CuAu5Ge [C2/c] was studied in r2SCAN, where its mean Bader charge (Cu) equals 0.33 e, its mean Bader charge (Au) equals -0.16 e and its mean Bader charge (Ge) equals 0.49 e. Within r²SCAN+rVV10, ordered Sn3PSe1.5S0.5 [C2/m] is found to have a mean Bader charge (Sn) of 0.93 e, a mean Bader charge (P) of -0.99 e, a mean Bader charge (Se) of -0.86 e and a mean Bader charge (S) of -1.02 e. MgZrCo [Cmcm] was studied in r2SCAN, where its mean Bader charge (Mg) equals 0.53 e, its mean Bader charge (Zr) equals 1.24 e and its mean Bader charge (Co) equals -1.77 e. Within r²SCAN+rVV10, NaGe3SbTe5 [R3m] is found to have a mean Bader charge (Na) of 0.84 e, a mean Bader charge (Ge) of 0.44 e, a mean Bader charge (Sb) of 0.66 e and a mean Bader charge (Te) of -0.56 e. Within r2SCAN, Hf3Ga2Al4 [C2/m] is found to have a mean Bader charge (Hf) of 1.02 e, a mean Bader charge (Ga) of -1.57 e and a mean Bader charge (Al) of 0.02 e. Na2PuBr6 [Pnnm] was studied in r²SCAN+U, where its mean Bader charge (Na) equals 0.88 e, its mean Bader charge (Pu) equals 2.13 e and its mean Bader charge (Br) equals -0.65 e. Within r²SCAN+U, Cs2Zn3NpF12 [R-3m] is found to have a mean Bader charge (Cs) of 0.94 e, a mean Bader charge (Zn) of 1.52 e, a mean Bader charge (Np) of 2.79 e and a mean Bader charge (F) of -0.77 e. Within r²SCAN+rVV10, C13H12N4O2 [P-1] is found to have a mean Bader charge (C) of 0.42 e, a mean Bader charge (H) of 0.18 e, a mean Bader charge (O) of -1.23 e and a mean Bader charge (N) of -1.31 e. ordered Ba0.5Ca0.5AuZn [P-3m1] was studied in r2SCAN, where its mean Bader charge (Ba) equals 1.29 e, its mean Bader charge (Ca) equals 1.40 e, its mean Bader charge (Au) equals -1.28 e and its mean Bader charge (Zn) equals -0.06 e. Ba2CePaS6 [P21/c] was studied in r²SCAN+rVV10, where its mean Bader charge (Ba) equals 1.53 e, its mean Bader charge (Ce) equals 1.88 e, its mean Bader charge (Pa) equals 2.37 e and its mean Bader charge (S) equals -1.22 e. Sr2Cu3GaSn4 [P-4m2] was studied in r2SCAN, where its mean Bader charge (Sr) equals 1.39 e, its mean Bader charge (Cu) equals -0.40 e, its mean Bader charge (Ga) equals -0.14 e and its mean Bader charge (Sn) equals -0.36 e. Heusler ScPd2Al [Fm-3m] was studied in r2SCAN, where its mean Bader charge (Sc) equals 1.64 e, its mean Bader charge (Pd) equals -1.44 e and its mean Bader charge (Al) equals 1.24 e. VPt9Zn2 [P4/mmm] was studied in r2SCAN, where its mean Bader charge (V) equals 1.45 e, its mean Bader charge (Pt) equals -0.34 e and its mean Bader charge (Zn) equals 0.78 e. Within r2SCAN, Au2GaGe [R3m] is found to have a mean Bader charge (Au) of -0.58 e, a mean Bader charge (Ga) of 0.70 e and a mean Bader charge (Ge) of 0.46 e. Hf3Zn2Al4 [C2/m] was studied in r2SCAN, where its mean Bader charge (Hf) equals 1.09 e, its mean Bader charge (Zn) equals -1.45 e and its mean Bader charge (Al) equals -0.09 e. Ba2PtO4 [I4/mmm] was studied in r2SCAN, where its mean Bader charge (Ba) equals 1.56 e, its mean Bader charge (Pt) equals 1.55 e and its mean Bader charge (O) equals -1.17 e. Cs3U2O6(AsO4) [C2/c] was studied in r2SCAN, where its mean Bader charge (Cs) equals 0.90 e, its mean Bader charge (U) equals 3.01 e, its mean Bader charge (As) equals 2.82 e and its mean Bader charge (O) equals -1.15 e. Within r2SCAN, ScPtIn4 [Cmcm] is found to have a mean Bader charge (Sc) of 1.54 e, a mean Bader charge (Pt) of -1.66 e and a mean Bader charge (In) of 0.03 e. Within r²SCAN+U, Sr2CrO4 [Pnma] is found to have a mean Bader charge (Sr) of 1.62 e, a mean Bader charge (Cr) of 1.90 e and a mean Bader charge (O) of -1.29 e. Within r²SCAN+rVV10, Gd2TeSe2 [Immm] is found to have a mean Bader charge (Gd) of 1.83 e, a mean Bader charge (Te) of -1.19 e and a mean Bader charge (Se) of -1.24 e. La3Ag4P4O2 [I4/mmm] was studied in r2SCAN, where its mean Bader charge (La) equals 1.90 e, its mean Bader charge (Ag) equals 0.06 e, its mean Bader charge (P) equals -0.81 e and its mean Bader charge (O) equals -1.35 e. Within r2SCAN, C14 YMg2 [P63/mmc] is found to have a mean Bader charge (Y) of 1.14 e. Fe2TaTe3 [P21/m] was studied in r²SCAN+rVV10, where its mean Bader charge (Fe) equals 0.22 e, its mean Bader charge (Ta) equals 1.20 e and its mean Bader charge (Te) equals -0.55 e. Na3LiSe2 [P-4m2] was studied in r2SCAN, where its mean Bader charge (Na) equals 0.82 e, its mean Bader charge (Li) equals 0.90 e and its mean Bader charge (Se) equals -1.68 e.